Computed values

r2SCAN+U run on triclinic Ca₃Cr₃(PO₄)₄(010) slab (P1̄), Cr₂O-terminated, with 2 O beneath, from the bulk band edges finished: CBM depth below vacuum = 2.52 eV
HSE06 run on orthorhombic HgBeS₂(110) slab (Pna2₁), HgS-terminated, with HgS beneath, from the bulk band edges finished: CBM depth below vacuum = 3.78 eV
r2SCAN+rVV10 run on SnSO4 (P-1), (011) surface, ending in Sn over 2 O, from the bulk band edges finished: CBM depth below vacuum = 1.39 eV
HSE06 run on rhombohedral ZnTeF₆(112̄0) slab (R3̄), terminated by 2 F, with F beneath, from the bulk band edges finished: CBM depth below vacuum = 3.22 eV
HSE06 run on orthorhombic Cd₂SiO₄(010) slab (Fddd), terminated by 2 O, with Cd beneath, from the bulk band edges finished: CBM depth below vacuum = 5.16 eV
HSE06 run on orthorhombic MgTa₂S₄(010) slab (Imm2), terminated by 2 S, with 2 Ta beneath, from the bulk band edges finished: CBM depth below vacuum = 5.22 eV
HSE06 run on orthorhombic ZnP₂(110) slab (Pna2₁), Zn-terminated, with ZnP₂ beneath, from the bulk band edges finished: CBM depth below vacuum = 3.24 eV
HSE06 run on monoclinic Zn₂MnPd₂O₈(310) slab (C2/m), O-terminated, with O beneath, from the bulk band edges finished: CBM depth below vacuum = 6.02 eV
HSE06 run on BaSm2S4 (Pnma), (001) surface, ending in S over S and Ba, from the bulk band edges (remark: 4f levels left out) finished: CBM depth below vacuum = 3.81 eV
HSE06 run on CaCrF5 (C2/c), (001) surface, ending in half a plane of CaF over F, from the bulk band edges finished: CBM depth below vacuum = 3.13 eV
r2SCAN+rVV10 run on monoclinic C₃H₆N₇NaO₂(112̄) slab (C2/c), terminated by half a plane of Na₂H₆, with CH₂NO₂ beneath, from the bulk band edges finished: CBM depth below vacuum = 1.99 eV
r2SCAN+U run on orthorhombic Ba₂CoO₄(101) slab (Pnma), terminated by 2 O, with Ba beneath, from the bulk band edges finished: CBM depth below vacuum = 2.86 eV
HSE06 run on trigonal GdH₃(0001) slab (P3̄c1), terminated by 3 H, with H beneath, from the bulk band edges finished: CBM depth below vacuum = 4.29 eV
r2SCAN run on tetragonal GeS₂(001) slab (I4̄2d), terminated by half a plane of Ge, with 2 S beneath, from the bulk band edges finished: CBM depth below vacuum = 3.88 eV
r2SCAN+U+rVV10 run on orthorhombic Tl₂MnF₅·H₂O(010) slab (Cmcm), O-terminated, with 2 H, 2 F, 2 Tl and Mn₂F₆ beneath, from the bulk band edges finished: CBM depth below vacuum = 4.96 eV
HSE06 run on ZnAlON (Pmc21), (010) surface, ending in Zn over N, from the bulk band edges finished: CBM depth below vacuum = 3.26 eV
HSE06 run on orthorhombic SrAl₂S₄(011) slab (Fddd), S-terminated, with 2 S and S beneath, from the bulk band edges finished: CBM depth below vacuum = 2.65 eV
r2SCAN+rVV10 run on monoclinic Ba₃S₄I₂(111̄) slab (C2/c), I-terminated, with Ba beneath, from the bulk band edges finished: CBM depth below vacuum = 2.55 eV
HSE06 run on monoclinic PdGeSeS₂(201̄) slab (C2/m), Se-terminated, with Pd beneath, from the bulk band edges finished: CBM depth below vacuum = 4.25 eV
r2SCAN+U run on triclinic La₅Mo₂O₁₂(010) slab (P1), terminated by 3 O (out of 4 O), with 2 La beneath, from the bulk band edges finished: CBM depth below vacuum = 2.55 eV
r2SCAN run on β-MoSi2 (P6222), (10-10) surface, ending in half a plane of Mo over 2 Si, from the bulk band edges finished: CBM depth below vacuum = 3.60 eV
r2SCAN run on monoclinic Lu₅Ru₂O₁₂(001) slab (C2/m), terminated by half a plane of Ru, with 2 O beneath, from the bulk band edges finished: CBM depth below vacuum = 5.43 eV
r2SCAN+rVV10 run on AgCd2GaTe4 (I-42m), (110) surface, ending in Te over 2 Cd, from the bulk band edges finished: CBM depth below vacuum = 4.40 eV
r2SCAN run on monoclinic Mg₅Si₂O₈F₂(001) slab (P2₁/c), O-terminated, with MgO beneath, from the bulk band edges finished: CBM depth below vacuum = 2.12 eV
r2SCAN run on CsN3O4 (Pca21), (010) surface, ending in O over N, from the bulk band edges finished: CBM depth below vacuum = 3.62 eV
r2SCAN run on monoclinic Na₂ZnB₆O₁₁(201̄) slab (C2/c), terminated by half a plane of B, with O beneath, from the bulk band edges finished: CBM depth below vacuum = 1.43 eV
HSE06 run on rhombohedral TlSbTe₂(101̄1) slab (R3̄m), terminated by half a plane of Tl, with Te beneath, from the bulk band edges finished: CBM depth below vacuum = 4.02 eV
HSE06 run on monoclinic VP₂O₇(100) slab (P2₁), O-terminated, with O beneath, from the bulk band edges finished: CBM depth below vacuum = 6.67 eV
HSE06 run on Ba3AgUS6 (R-3c), (01-12) surface, ending in half a plane of BaAg over S, from the bulk band edges finished: CBM depth below vacuum = 1.84 eV
HSE06 run on Cu2MgSiS4 (Pmn21), (120) surface, ending in CuS over Mg, S and S, from the bulk band edges finished: CBM depth below vacuum = 2.68 eV
r2SCAN+rVV10 run on cubic ordered CdTe₀.₇₅Se₀.₂₅(110) slab (P4̄3m), Cd-terminated, with 2 Te beneath, from the bulk band edges finished: CBM depth below vacuum = 4.61 eV
r2SCAN+U run on orthorhombic BaMn₂O₃(001) slab (Immm), BaO-terminated, with Mn beneath, from the bulk band edges finished: CBM depth below vacuum = 0.51 eV